DFT results

Sr3Ag2Zn2Sb4 (space group P-3m1) was studied in PET-OMAD-S (machine-learned potential), where its volume per atom equals 27.1 Å³ per atom.

In4As3Sb (space group R3m) was studied in PET-MAD-S 1.6 (machine-learned potential), where its volume per atom equals 29.9 Å³ per atom.

HfZrNbSb (space group I4/mmm) was studied in SevenNet-l3i5 (machine-learned potential), where its volume per atom equals 21.5 Å³ per atom.

Ca2TeCl2 (space group P-3m1) was studied in DFT (LDA), where its volume per atom equals 26.1 Å³ per atom.

Hg5Se4Te (space group R3m) was studied in Stillinger-Weber (force field), where its volume per atom equals 29.2 Å³ per atom.

VCoGe2 (space group P4/nmm) (+0.5% biaxial strain in the (001) plane) was studied in DFT-HSE06, where its volume per atom equals 13.3 Å³ per atom.

Within PET-MAD-S 1.6+D3(BJ) (machine-learned potential), Ba3Sc2Bi4 (space group C2/m) (-1.5% biaxial strain in the (100) plane) is found to have a volume per atom of 38.1 Å³ per atom.

Within PBEsol+D3, In3Ga2PAs4 (space group Cm) is found to have a volume per atom of 25.4 Å³ per atom.